Calculated properties

YbTh(PO4)2 in C2, monoclinic; r²SCAN; Th 5f electron count per atom (filled states): 0.6; DOS-weighted average of E − E_VBM over occupied Th 5f states: -6.85 eV; P 3p electron count per atom (filled states): 1.0; DOS-weighted average of E − E_VBM over occupied P 3p states: -10.16 eV; O 2p electron count per atom (filled states): 4.6; DOS-weighted average of E − E_VBM over occupied O 2p states: -7.67 eV
Sc6SnGe2Se3 in C2/m, monoclinic; r²SCAN; Ge 4s electron count per atom (filled states): 1.5; occupied Ge 4s band center relative to the Fermi level: -8.25 eV; Ge 4p electron count per atom (filled states): 3.4; occupied Ge 4p band center relative to the Fermi level: -1.79 eV; Se 4p electron count per atom (filled states): 4.8; occupied Se 4p band center relative to the Fermi level: -4.33 eV
FeRuIrGe in F-43m; r²SCAN; Ge 4s electron count per atom (filled states): 1.3; occupied Ge 4s band center relative to the Fermi level: -10.91 eV; Ge 4p electron count per atom (filled states): 2.9; occupied Ge 4p band center relative to the Fermi level: -5.70 eV
AgRh2Se4 in Fd-3m, cubic; r²SCAN; Ag 4d electron count per atom (filled states): 9.7; occupied Ag 4d band center relative to the Fermi level: -4.15 eV; Rh 4d electron count per atom (filled states): 8.0; occupied Rh 4d band center relative to the Fermi level: -2.51 eV; Se 4p electron count per atom (filled states): 4.4; occupied Se 4p band center relative to the Fermi level: -3.47 eV